DFT results

At the HSE06 level, BaAu2P4 (Fddd) shows a calculated E_gap of 0.66 eV.
At the r2SCAN level, Hf2AlN MAX phase shows a ΔH_f of -1.17 eV atom⁻¹.
According to PBEsol, MgNiO2 (I41/amd) (remark: not the ground state) has a calculated E_gap of 0.00 eV.
According to PBEsol, SnPb3Se2Te2 (Fmm2) has a ΔH_f of -0.40 eV atom⁻¹.